| crystal | symmetry | system | measured | method | remark | result |
|---|---|---|---|---|---|---|
| La2Cu5Ge3 | P4mm | spin-orbit: if heavy | - | phonons alone in r²SCAN, at 300 K | - | phonon contribution to the electrical resistivity at 300 K at the r2SCAN level, with any spin-orbit coupling (SOC) correction included 27.85 μΩ cm; r2SCAN electron mean free path at 300 K, including any spin-orbit correction 6.1 nm |
| (111)-oriented tetragonal Sr2ZnAl7 surface | P-4m2 | - | - | r²SCAN | - | γ_surf 0.9 J/m^2 |
| (20-25)-oriented rhombohedral Mn12Ge5 surface | R32 | - | - | r²SCAN | - | γ_surf 1.4 J/m^2 |
| Ag3In2 | P-3m1 | - | - | r²SCAN | - | ρ 8.53 g/cm^3; formation energy ΔEcp relative to the most competing phases 105 meV atom⁻¹; E_coh per atom 2.63 eV per atom; electronic density of states at the Fermi level N(EF) 0.25 per eV per atom |
| FeNi8 | I4/mmm | - | - | GGA-PBEsol | - | average transport spin polarization P (phonon scattering only) 84 %; largest phonon-limited transport spin polarisation along any direction 84 %; unsigned mean current spin polarisation with phonon scattering alone 84 %; minimum eigenvalue of the electron-phonon resistivity tensor ρe-ph at 300 K 1.92 μΩ cm |
| chalcopyrite zinc silicon phosphide | I-42d | - | smallest direct gap 2.98 eV (chalcopyrite, A transition, pseudodirect material) | r²SCAN | - | calculated direct gap Eg^dir 1.57 eV |
| rhombohedral Zr2PTe2 | R-3m | - | - | r²SCAN | - | rms electron velocity at the Fermi level 6.10 10⁵ m/s; plasma energy along the a direction 4.26 eV; b-axis plasma frequency 4.26 eV; intraband plasma frequency for c-axis polarisation 2.14 eV; mean in-plane plasma energy ħω_p from r²SCAN 4.26 eV |
| L12 FeNi3 | - | double counting: fixed, bands: pbesol, kelvin: 600 | - | PBEsol+DMFT at 600 K with a fixed double counting, paramagnetic, with an assumed rate for phonons | sensitive to the assumed scattering | paramagnetic-state thermoelectric power at 600 K from dynamical mean-field theory 33 μV/K |